DFT results

* gas-phase silylation reaction Nb(CH3)3Cl2 + SiH4 → Nb(SiH3)(CH3)3Cl + HCl: ωB97X-D3(BJ) newly formed Nb–Si bond distance in product 1 2.56 Å, Mayer bond order of the new Nb-Si bond in the first product 0.96, Hirshfeld partial charge on the Nb atom of the first product 0.69 e, length of the newly formed H–Cl bond in the second product 1.28 Å, Mayer's bond order for the new hydrogen-chlorine bond in the second-listed product 0.99